Computed values

Pt₅Ge₂ (space group C2/c) by r2SCAN => incompressibility 193 GPa
NiTi₃O₈ (space group Cmmm) by r2SCAN+U => incompressibility 234 GPa
HfGaSb (space group P4/nmm) by r2SCAN+rVV10 => incompressibility 101 GPa
NaMgSbO4 (space group I-42d) by r2SCAN => incompressibility 121 GPa
SrAl3Si (space group P4/nmm) by r2SCAN => incompressibility 61 GPa
Cd₂SbI (space group I4̄2d) by r2SCAN+rVV10 => incompressibility 29 GPa
Y₃Ge₂Te (space group Pmmn) by r2SCAN => incompressibility 70 GPa
Bi₂₃MoSbAs₇Te₂₄ (space group Cm) by r2SCAN+rVV10 => incompressibility 27 GPa
ScHfGe (space group P4/nmm) by r2SCAN => incompressibility 101 GPa
YScCoRuGa₂ (space group Pmc2₁) by r2SCAN => incompressibility 101 GPa
Ti₂₀V₃O₄₈ (space group Cm) by r2SCAN+U => incompressibility 193 GPa
P₂₈S₅ (space group Pc) by r2SCAN+rVV10 => incompressibility 28 GPa